DFT results

Calculations on the Sc-Zr-Rh compound ScZr3Rh4 [Pmmm, #47] with r2SCAN meta-GGA yield an imaginary part of the dielectric constant due to interband transitions at 0.5 eV of 47, an imaginary part of the dielectric constant due to interband transitions at 0.75 eV of 31, an imaginary part of the dielectric constant due to interband transitions at 1 eV of 22, an imaginary part of the dielectric constant due to interband transitions at 1.25 eV of 18, an imaginary part of the dielectric constant due to interband transitions at 1.5 eV of 14 and an imaginary part of the dielectric constant due to interband transitions at 2 eV of 10.
Calculations on the niobium tin carbide Nb2SnC [C2/m, #12] with r2SCAN meta-GGA yield an imaginary part of the dielectric constant due to interband transitions at 0.5 eV of 60, an imaginary part of the dielectric constant due to interband transitions at 0.75 eV of 39, an imaginary part of the dielectric constant due to interband transitions at 1 eV of 36, an imaginary part of the dielectric constant due to interband transitions at 1.25 eV of 28, an imaginary part of the dielectric constant due to interband transitions at 1.5 eV of 19 and an imaginary part of the dielectric constant due to interband transitions at 2 eV of 15.
With r2SCAN meta-GGA, we obtain for the strontium palladium platinum germanide Sr2PdPt3Ge4 [P-4m2, #115] an imaginary part of the dielectric constant due to interband transitions at 3 eV of 5.9 and an imaginary part of the dielectric constant due to interband transitions at 5 eV of 6.1.
Calculations on the Zr-Pt compound Zr5Pt3 [P63/mcm, #193] with r2SCAN meta-GGA yield an imaginary part of the dielectric constant due to interband transitions at 3 eV of 12 and an imaginary part of the dielectric constant due to interband transitions at 5 eV of 9.5.
With r²SCAN+rVV10, we obtain for In6SnBi2 [C2/m] an imaginary part of the dielectric constant due to interband transitions at 3 eV of 10 and an imaginary part of the dielectric constant due to interband transitions at 5 eV of 2.5.
With r2SCAN meta-GGA, we obtain for the La-Zn-Sn compound La4Zn3Sn [R-3m, #166] an imaginary part of the dielectric constant due to interband transitions at 0.5 eV of 35, an imaginary part of the dielectric constant due to interband transitions at 0.75 eV of 37, an imaginary part of the dielectric constant due to interband transitions at 1 eV of 40, an imaginary part of the dielectric constant due to interband transitions at 1.25 eV of 36, an imaginary part of the dielectric constant due to interband transitions at 1.5 eV of 27 and an imaginary part of the dielectric constant due to interband transitions at 2 eV of 21.
With r2SCAN meta-GGA, we obtain for the bismuth copper tin sulfide BiCuSnS4 [Imma, #74] an imaginary part of the dielectric constant due to interband transitions at 0.5 eV of 0.35, an imaginary part of the dielectric constant due to interband transitions at 0.75 eV of 3.7, an imaginary part of the dielectric constant due to interband transitions at 1 eV of 4.7, an imaginary part of the dielectric constant due to interband transitions at 1.25 eV of 6.3, an imaginary part of the dielectric constant due to interband transitions at 1.5 eV of 6.3 and an imaginary part of the dielectric constant due to interband transitions at 2 eV of 3.1.
With r2SCAN meta-GGA, we obtain for the yttrium rhodium germanide YRh2Ge2 [P4/nmm, #129] an imaginary part of the dielectric constant due to interband transitions at 0.5 eV of 60, an imaginary part of the dielectric constant due to interband transitions at 0.75 eV of 50, an imaginary part of the dielectric constant due to interband transitions at 1 eV of 42, an imaginary part of the dielectric constant due to interband transitions at 1.25 eV of 27, an imaginary part of the dielectric constant due to interband transitions at 1.5 eV of 18 and an imaginary part of the dielectric constant due to interband transitions at 2 eV of 15.